PBEsol predicts that P-vacancy-assisted migration of P-site N in zinc-blende indium monophosphide [F$\bar{4}$3m] (path: the lowest for long-range travel, charge +1) (remark: a rival form or path lies close; the same calculation in r2SCAN missed its lab check) has a ΔV$_m$ (> 0 if the migration barrier rises under compression) of 7.3 Å3, a rate of change of the diffusion barrier with equibiaxial tensile strain in the (001) plane, lowest value over orientations of -53 meV/%, a strain derivative of the migration barrier for biaxial strain in the (001) plane (tensile positive), maximum over orientations of 17 meV/%, a minimum strain derivative of the migration barrier over orientations, uniaxial stress along [110] (tensile strain positive) of -93 meV/% and a (∂E$_m$/∂ε)_max over orientations, uniaxial stress along [110], tension positive of 47 meV/%.

HSE06 gives Al diffusing interstitially in cubic diamond (carbon) (path: the lowest for long-range travel, charge +1) (remark: the same calculation in r2SCAN missed its lab check) a ΔV$_m$ (> 0 if the migration barrier rises under compression) of 1.2 Å3, a rate of change of the diffusion barrier with equibiaxial tensile strain in the (001) plane, lowest value over orientations of -99 meV/%, a strain derivative of the migration barrier for biaxial strain in the (001) plane (tensile positive), maximum over orientations of -45 meV/%, a minimum strain derivative of the migration barrier over orientations, uniaxial stress along [110] (tensile strain positive) of -370 meV/% and a (∂E$_m$/∂ε)_max over orientations, uniaxial stress along [110], tension positive of 272 meV/%.

PBEsol gives Y-vacancy-assisted migration of Y-site Ge in cubic yttrium sesquioxide (path: the lowest for long-range travel, charge -2) (remark: a rival form or path lies close; not checked against measurements) a ΔV$_m$ (> 0 if the migration barrier rises under compression) of -2.0 Å3, a rate of change of the diffusion barrier with equibiaxial tensile strain in the (001) plane, lowest value over orientations of -125 meV/%, a strain derivative of the migration barrier for biaxial strain in the (001) plane (tensile positive), maximum over orientations of 132 meV/%, a minimum strain derivative of the migration barrier over orientations, uniaxial stress along [110] (tensile strain positive) of -79 meV/% and a (∂E$_m$/∂ε)_max over orientations, uniaxial stress along [110], tension positive of 77 meV/%.

r2SCAN gives B diffusing interstitially in elemental tantalum (Ta) [Im$\bar{3}$m] (path: the lowest for long-range travel) (remark: the same calculation in PBEsol missed its lab check) a ΔV$_m$ (> 0 if the migration barrier rises under compression) of 0.0 Å3, a rate of change of the diffusion barrier with equibiaxial tensile strain in the (110) plane, lowest value over orientations of -41 meV/%, a strain derivative of the migration barrier for biaxial strain in the (110) plane (tensile positive), maximum over orientations of 82 meV/%, a minimum strain derivative of the migration barrier over orientations, uniaxial stress along [100] (tensile strain positive) of -55 meV/% and a (∂E$_m$/∂ε)_max over orientations, uniaxial stress along [100], tension positive of 110 meV/%.

PBEsol predicts that O-vacancy-assisted migration of O-site F in rock-salt magnesium monoxide (path: the lowest for long-range travel, charge +1) (remark: a rival form or path lies close; not checked against measurements) has a ΔV$_m$ (> 0 if the migration barrier rises under compression) of 10.6 Å3, a rate of change of the diffusion barrier with equibiaxial tensile strain in the (001) plane, lowest value over orientations of -164 meV/%, a strain derivative of the migration barrier for biaxial strain in the (001) plane (tensile positive), maximum over orientations of -133 meV/%, a minimum strain derivative of the migration barrier over orientations, uniaxial stress along [110] (tensile strain positive) of -129 meV/% and a (∂E$_m$/∂ε)_max over orientations, uniaxial stress along [110], tension positive of -24 meV/%.

r2SCAN predicts that Ge migration by the vacancy mechanism in zinc-blende GaAs [F-43m] (path: the lowest for long-range travel, on Ga's site, paired with a vacancy of Ga, charge -2) (remark: this method missed its lab check) has a ΔV$_m$ (> 0 if the migration barrier rises under compression) of 1.4 Å3, a rate of change of the diffusion barrier with equibiaxial tensile strain in the (001) plane, lowest value over orientations of -55 meV/%, a strain derivative of the migration barrier for biaxial strain in the (001) plane (tensile positive), maximum over orientations of 89 meV/%, a minimum strain derivative of the migration barrier over orientations, uniaxial stress along [110] (tensile strain positive) of -39 meV/% and a (∂E$_m$/∂ε)_max over orientations, uniaxial stress along [110], tension positive of 59 meV/%.

HSE06 gives Cl migration by the interstitial mechanism in diamond cubic Si [Fd-3m] (path: the lowest for long-range travel, charge +1) (remark: the same calculation in r2SCAN missed its lab check) a ΔV$_m$ (> 0 if the migration barrier rises under compression) of 2.7 Å3, a rate of change of the diffusion barrier with equibiaxial tensile strain in the (001) plane, lowest value over orientations of -57 meV/%, a strain derivative of the migration barrier for biaxial strain in the (001) plane (tensile positive), maximum over orientations of 52 meV/%, a minimum strain derivative of the migration barrier over orientations, uniaxial stress along [110] (tensile strain positive) of -59 meV/% and a (∂E$_m$/∂ε)_max over orientations, uniaxial stress along [110], tension positive of 56 meV/%.

PBEsol predicts that C diffusing interstitially in alpha-beryllium monoxide (path: the lowest for long-range travel, charge -2) (remark: a rival form or path lies close; not checked against measurements) has a ΔV$_m$ (> 0 if the migration barrier rises under compression) of 0.9 Å3, a strain derivative of the migration barrier for biaxial strain in the (001) plane (tensile positive) of 27 meV/%, a minimum strain derivative of the migration barrier over orientations, uniaxial stress along [100] (tensile strain positive) of -66 meV/% and a (∂E$_m$/∂ε)_max over orientations, uniaxial stress along [100], tension positive of 124 meV/%.

r2SCAN gives Zr migration by the interstitial mechanism in monoclinic HfO2 [P21/c] (path: the lowest for long-range travel along one line, charge +4) (remark: a rival form or path lies close; not checked against measurements) a ΔV$_m$ (> 0 if the migration barrier rises under compression) of 8.6 Å3, a strain derivative of the migration barrier for biaxial strain in the (001) plane (tensile positive) of 60 meV/% and a strain derivative of the migration barrier for uniaxial stress along [100] (tensile strain positive) of -81 meV/%.

PBEsol gives P diffusing interstitially in β-trisilicon tetranitride (path: the lowest for long-range travel along one line, charge +1) (remark: a rival form or path lies close; not checked against measurements) a ΔV$_m$ (> 0 if the migration barrier rises under compression) of -1.0 Å3, a strain derivative of the migration barrier for biaxial strain in the (001) plane (tensile positive) of 8 meV/%, a minimum strain derivative of the migration barrier over orientations, uniaxial stress along [100] (tensile strain positive) of -26 meV/% and a (∂E$_m$/∂ε)_max over orientations, uniaxial stress along [100], tension positive of 17 meV/%.

r2SCAN predicts that Rh-vacancy-assisted migration of Rh-site Sn in fcc elemental rhodium (path: the lowest for long-range travel) (remark: the same calculation in PBEsol missed its lab check) has a ΔV$_m$ (> 0 if the migration barrier rises under compression) of 3.0 Å3, a rate of change of the diffusion barrier with equibiaxial tensile strain in the (111) plane, lowest value over orientations of -95 meV/%, a strain derivative of the migration barrier for biaxial strain in the (111) plane (tensile positive), maximum over orientations of -59 meV/%, a minimum strain derivative of the migration barrier over orientations, uniaxial stress along [100] (tensile strain positive) of -134 meV/% and a (∂E$_m$/∂ε)_max over orientations, uniaxial stress along [100], tension positive of 51 meV/%.

r2SCAN gives Nb-vacancy-assisted migration of Nb-site Mo in bcc columbium (path: the lowest for long-range travel) (remark: a rival form or path lies close; an unconfirmed saddle; the same calculation in PBEsol missed its lab check) a ΔV$_m$ (> 0 if the migration barrier rises under compression) of -0.2 Å3, a rate of change of the diffusion barrier with equibiaxial tensile strain in the (110) plane, lowest value over orientations of -63 meV/%, a strain derivative of the migration barrier for biaxial strain in the (110) plane (tensile positive), maximum over orientations of 65 meV/% and a strain derivative of the migration barrier for uniaxial stress along [100] (tensile strain positive) of 1 meV/%.

PBEsol gives C diffusing interstitially in germanium-I (path: the lowest for long-range travel, charge 0) (remark: the same calculation in r2SCAN missed its lab check) a ΔV$_m$ (> 0 if the migration barrier rises under compression) of 3.0 Å3, a rate of change of the diffusion barrier with equibiaxial tensile strain in the (001) plane, lowest value over orientations of -31 meV/%, a strain derivative of the migration barrier for biaxial strain in the (001) plane (tensile positive), maximum over orientations of 18 meV/%, a minimum strain derivative of the migration barrier over orientations, uniaxial stress along [110] (tensile strain positive) of -58 meV/% and a (∂E$_m$/∂ε)_max over orientations, uniaxial stress along [110], tension positive of 33 meV/%.

PBEsol predicts that Si migration by the vacancy mechanism in hcp Co [P63/mmc] (path: the lowest for long-range travel within one plane, on Co's site, paired with a vacancy of Co) (remark: a rival form or path lies close; the same calculation in RPBE missed its lab check) has a ΔV$_m$ (> 0 if the migration barrier rises under compression) of 1.3 Å3, a strain derivative of the migration barrier for biaxial strain in the (001) plane (tensile positive) of -42 meV/%, a minimum strain derivative of the migration barrier over orientations, uniaxial stress along [100] (tensile strain positive) of -35 meV/% and a (∂E$_m$/∂ε)_max over orientations, uniaxial stress along [100], tension positive of 34 meV/%.

r2SCAN gives In-vacancy-assisted migration of In-site Sn in cubic diindium trioxide (path: the lowest for long-range travel, charge -2) (remark: a rival form or path lies close; not checked against measurements) a ΔV$_m$ (> 0 if the migration barrier rises under compression) of 1.4 Å3, a rate of change of the diffusion barrier with equibiaxial tensile strain in the (001) plane, lowest value over orientations of -128 meV/%, a strain derivative of the migration barrier for biaxial strain in the (001) plane (tensile positive), maximum over orientations of 98 meV/%, a minimum strain derivative of the migration barrier over orientations, uniaxial stress along [110] (tensile strain positive) of -54 meV/% and a (∂E$_m$/∂ε)_max over orientations, uniaxial stress along [110], tension positive of 75 meV/%.

PBEsol predicts that Ru-vacancy-assisted migration of Ru-site Cu in hcp elemental ruthenium (path: the lowest for long-range travel) (remark: this method missed its lab check) has a ΔV$_m$ (> 0 if the migration barrier rises under compression) of 1.6 Å3, a strain derivative of the migration barrier for biaxial strain in the (001) plane (tensile positive) of -52 meV/%, a minimum strain derivative of the migration barrier over orientations, uniaxial stress along [100] (tensile strain positive) of -47 meV/% and a (∂E$_m$/∂ε)_max over orientations, uniaxial stress along [100], tension positive of 35 meV/%.

RPBE predicts that W vacancy diffusion in bcc wolfram (path: a nearest-neighbour hop) (remark: the same calculation in PBEsol missed its lab check) has a ΔV$_m$ (> 0 if the migration barrier rises under compression) of 0.8 Å3, a rate of change of the diffusion barrier with equibiaxial tensile strain in the (110) plane, lowest value over orientations of -70 meV/%, a strain derivative of the migration barrier for biaxial strain in the (110) plane (tensile positive), maximum over orientations of 36 meV/% and a strain derivative of the migration barrier for uniaxial stress along [100] (tensile strain positive) of -7 meV/%.

r2SCAN gives Mg diffusing interstitially in ordered Hf$_{0.5}$Zr$_{0.5}$O$_2$ [Pc] (an ordered alloy, path: the lowest for long-range travel along one line, charge +2) (remark: a rival form or path lies close; not checked against measurements) a ΔV$_m$ (> 0 if the migration barrier rises under compression) of -1.7 Å3, a strain derivative of the migration barrier for biaxial strain in the (001) plane (tensile positive) of 44 meV/% and a strain derivative of the migration barrier for uniaxial stress along [100] (tensile strain positive) of 4 meV/%.

r2SCAN gives Ti-vacancy-assisted migration of Ti-site Cr in C54-titanium disilicide (path: the lowest for long-range travel along one line) (remark: a rival form or path lies close; not checked against measurements) a ΔV$_m$ (> 0 if the migration barrier rises under compression) of 9.3 Å3, a strain derivative of the migration barrier for biaxial strain in the (001) plane (tensile positive) of -136 meV/% and a strain derivative of the migration barrier for uniaxial stress along [100] (tensile strain positive) of -55 meV/%.

HSE06 predicts that O-vacancy-assisted migration of O-site N in rutile tin(IV) oxide [P4$_2$/mnm] (path: the lowest for long-range travel along one line, charge +1) (remark: a rival form or path lies close; not checked against measurements) has a ΔV$_m$ (> 0 if the migration barrier rises under compression) of -1.6 Å3, a strain derivative of the migration barrier for biaxial strain in the (001) plane (tensile positive) of 66 meV/%, a minimum strain derivative of the migration barrier over orientations, uniaxial stress along [100] (tensile strain positive) of -47 meV/% and a (∂E$_m$/∂ε)_max over orientations, uniaxial stress along [100], tension positive of 74 meV/%.

RPBE predicts that N diffusing interstitially in fcc aluminium (path: the lowest for long-range travel) (remark: the same calculation in PBEsol missed its lab check) has a ΔV$_m$ (> 0 if the migration barrier rises under compression) of -0.2 Å3, a rate of change of the diffusion barrier with equibiaxial tensile strain in the (111) plane, lowest value over orientations of -11 meV/%, a strain derivative of the migration barrier for biaxial strain in the (111) plane (tensile positive), maximum over orientations of 13 meV/%, a minimum strain derivative of the migration barrier over orientations, uniaxial stress along [100] (tensile strain positive) of -20 meV/% and a (∂E$_m$/∂ε)_max over orientations, uniaxial stress along [100], tension positive of 41 meV/%.

r2SCAN predicts that B migration by the vacancy mechanism in 4H-SiC [P63mc] (path: the lowest for long-range travel within one plane, on C's site, paired with a vacancy of C, charge -1) (remark: a rival form or path lies close; not checked against measurements) has a ΔV$_m$ (> 0 if the migration barrier rises under compression) of 1.7 Å3, a strain derivative of the migration barrier for biaxial strain in the (001) plane (tensile positive) of -161 meV/%, a minimum strain derivative of the migration barrier over orientations, uniaxial stress along [100] (tensile strain positive) of -186 meV/% and a (∂E$_m$/∂ε)_max over orientations, uniaxial stress along [100], tension positive of 168 meV/%.

HSE06 predicts that Zn-vacancy-assisted migration of Zn-site In in wurtzite zinc monoxide (path: the lowest for long-range travel within one plane, charge -1) (remark: a rival form or path lies close; not checked against measurements) has a ΔV$_m$ (> 0 if the migration barrier rises under compression) of 2.1 Å3, a strain derivative of the migration barrier for biaxial strain in the (001) plane (tensile positive) of 14 meV/%, a minimum strain derivative of the migration barrier over orientations, uniaxial stress along [100] (tensile strain positive) of 0 meV/% and a (∂E$_m$/∂ε)_max over orientations, uniaxial stress along [100], tension positive of 8 meV/%.

PBEsol predicts that S diffusing interstitially in alpha-aluminum(III) oxide (path: the lowest for long-range travel, charge +2) (remark: a rival form or path lies close; not checked against measurements) has a ΔV$_m$ (> 0 if the migration barrier rises under compression) of 2.9 Å3, a strain derivative of the migration barrier for biaxial strain in the (001) plane (tensile positive) of -36 meV/%, a minimum strain derivative of the migration barrier over orientations, uniaxial stress along [100] (tensile strain positive) of -85 meV/% and a (∂E$_m$/∂ε)_max over orientations, uniaxial stress along [100], tension positive of 87 meV/%.

RPBE predicts that Au-vacancy-assisted migration of Au-site Pd in gold (Au) [Fm$\bar{3}$m] (path: the lowest for long-range travel) (remark: a rival form or path lies close; the same calculation in PBEsol missed its lab check) has a ΔV$_m$ (> 0 if the migration barrier rises under compression) of 3.8 Å3, a rate of change of the diffusion barrier with equibiaxial tensile strain in the (111) plane, lowest value over orientations of -20 meV/%, a strain derivative of the migration barrier for biaxial strain in the (111) plane (tensile positive), maximum over orientations of -14 meV/%, a minimum strain derivative of the migration barrier over orientations, uniaxial stress along [100] (tensile strain positive) of -49 meV/% and a (∂E$_m$/∂ε)_max over orientations, uniaxial stress along [100], tension positive of 21 meV/%.

HSE06 gives O diffusing interstitially in hexagonal gallium mononitride (path: the lowest for long-range travel within one plane, charge 0) (remark: a rival form or path lies close; not checked against measurements) a ΔV$_m$ (> 0 if the migration barrier rises under compression) of -0.3 Å3, a strain derivative of the migration barrier for biaxial strain in the (001) plane (tensile positive) of -127 meV/%, a minimum strain derivative of the migration barrier over orientations, uniaxial stress along [100] (tensile strain positive) of -56 meV/% and a (∂E$_m$/∂ε)_max over orientations, uniaxial stress along [100], tension positive of -18 meV/%.

r2SCAN gives Na diffusing interstitially in rhombohedral lanthanum aluminium oxide [R$\bar{3}$c] (path: the lowest for long-range travel, charge +1) (remark: rough, as the host's stress is far from linear; not checked against measurements) a ΔV$_m$ (> 0 if the migration barrier rises under compression) of 2.4 Å3, a strain derivative of the migration barrier for biaxial strain in the (001) plane (tensile positive) of -211 meV/%, a minimum strain derivative of the migration barrier over orientations, uniaxial stress along [100] (tensile strain positive) of -283 meV/% and a (∂E$_m$/∂ε)_max over orientations, uniaxial stress along [100], tension positive of 70 meV/%.

PBEsol gives Co diffusing interstitially in zinc-blende Si$_{0.5}$Ge$_{0.5}$ (an ordered alloy, path: the lowest for long-range travel, charge +1) (remark: a rival form or path lies close; not checked against measurements) a ΔV$_m$ (> 0 if the migration barrier rises under compression) of 0.4 Å3, a rate of change of the diffusion barrier with equibiaxial tensile strain in the (001) plane, lowest value over orientations of -2 meV/%, a strain derivative of the migration barrier for biaxial strain in the (001) plane (tensile positive), maximum over orientations of -2 meV/%, a minimum strain derivative of the migration barrier over orientations, uniaxial stress along [110] (tensile strain positive) of -15 meV/% and a (∂E$_m$/∂ε)_max over orientations, uniaxial stress along [110], tension positive of 12 meV/%.

r2SCAN gives Mg diffusing interstitially in CuAu-I ordered In$_{0.5}$Ga$_{0.5}$As (an ordered alloy, path: the lowest for long-range travel within one plane, charge +2) (remark: a rival form or path lies close; not checked against measurements) a ΔV$_m$ (> 0 if the migration barrier rises under compression) of 3.3 Å3, a strain derivative of the migration barrier for biaxial strain in the (001) plane (tensile positive) of -18 meV/%, a smallest (signed) strain coefficient of the migration barrier over all orientations, uniaxial tension along tetragonal [100] of -15 meV/% and a largest (most positive) strain coefficient of the migration barrier over all orientations, uniaxial tension along tetragonal [100] of -3 meV/%.

r2SCAN gives F diffusing interstitially in low quartz (silicon(IV) oxide) (path: the lowest for long-range travel along one line, charge -1) (remark: a rival form or path lies close; not checked against measurements) a ΔV$_m$ (> 0 if the migration barrier rises under compression) of -5.2 Å3, a strain derivative of the migration barrier for biaxial strain in the (001) plane (tensile positive) of 46 meV/%, a minimum strain derivative of the migration barrier over orientations, uniaxial stress along [100] (tensile strain positive) of -6 meV/% and a (∂E$_m$/∂ε)_max over orientations, uniaxial stress along [100], tension positive of 32 meV/%.

r2SCAN gives Ga-vacancy-assisted migration of Ga-site Sc in beta-gallium sesquioxide (path: the lowest for long-range travel along one line, charge -3) (remark: depends on the cell's size; a rival form or path lies close; not checked against measurements) a ΔV$_m$ (> 0 if the migration barrier rises under compression) of 4.0 Å3, a strain derivative of the migration barrier for biaxial strain in the (001) plane (tensile positive) of 71 meV/% and a strain derivative of the migration barrier for uniaxial stress along [100] (tensile strain positive) of 87 meV/%.

PBEsol gives Re migration by the vacancy mechanism in alpha-Ti [P63/mmc] (path: the lowest for long-range travel within one plane, on Ti's site, paired with a vacancy of Ti) (remark: a rival form or path lies close; this method missed its lab check) a ΔV$_m$ (> 0 if the migration barrier rises under compression) of -0.7 Å3, a strain derivative of the migration barrier for biaxial strain in the (001) plane (tensile positive) of 4 meV/%, a minimum strain derivative of the migration barrier over orientations, uniaxial stress along [100] (tensile strain positive) of -37 meV/% and a (∂E$_m$/∂ε)_max over orientations, uniaxial stress along [100], tension positive of 65 meV/%.